crystal	case	functional	remark	largest Hirshfeld spin of one atom, on N (charge state +2) [μB]
an O vacancy with added N near the interface of amorphous Al2O3 on amorphous InGaZn4O7	0.2 Å into the amorphous InGaZn4O7 from interface 2	HSE06	one site in one model	0.58